Calculated properties

According to r2SCAN, CrVB₂ (No. 12) (4/4 superlattice) has an E_f of -0.64 eV per atom.